First-principles data

Crystal & Symmetry & Case & Theory & Remark & Result \\
\hline
AlO8Si2Ta & I-4m2 & - & SevenNet-0 (machine-learned potential) & - & V/N 10.0 A^3/atom \\
Ti3Pt2CuAl6 & Imm2 & +2% biaxial strain in the (010) plane & LDA & - & length of lattice vector a 3.918 angstrom; b 3.831 angstrom; unit-cell edge length c 23.74 angstrom; ρ 7.075 g/cm3; average distance from each atom to its closest neighbor 2.669 angstrom; minimum first-shell distance around Pt 2.597 angstrom \\
boron nitride & P-6m2 & (0001) biaxial strain, ε = +1% & optB88-vdW & - & strain-induced change in total energy 5.841 meV/atom; average of the two in-plane principal stresses (tension taken as positive) 10.33 GPa \\
W2IrAg & Pmm2 & at 12 GPa & MACE-MPA-0 (machine-learned potential) & - & V/N 15.0 A^3/atom \\
A15 AuZr3 & - & - & PBEsol & - & mean density of states in a window of roughly ±0.2 eV centred on EF 1.083 states/eV per atom \\
hafnium monosilicide & Cmmm & cell parameters taken from TiSi & PET-OMat-S (machine-learned potential) & without LO-TO splitting & top zone-centre optical mode 408 1/cm \\
Pd2GeSi & P4/mmm & on the lattice of Ni2GeSi & WC & - & theoretical bandgap energy 0.00 eV \\
In3AlP2N2 & Cm & - & HSE06 & - & theoretical bandgap energy 0.00 eV \\
HfTi3O8 & P3m1 & - & SevenNet-l3i5 (machine-learned potential) & - & E_f -3.09 eV atom⁻¹ \\
AlAs4In5Sb2 & Pmm2 & - & SevenNet-l3i5 (machine-learned potential) & - & V/N 30.7 A^3/atom \\
AuFPSb & P3m1 & - & PBE+D3(BJ) & - & ρ 7.333 g/cm3; average distance from each atom to its closest neighbor 2.364 angstrom; length of lattice vector a 3.512 angstrom; unit-cell edge length c 15.63 angstrom; mean radius of the first coordination shell around the fluorine site 2.445 angstrom \\
CoMnTi2 & P4/mmm & - & r2SCAN & doubtful: it includes the strain energy of another functional's geometry & E_f -0.28 eV atom⁻¹ \\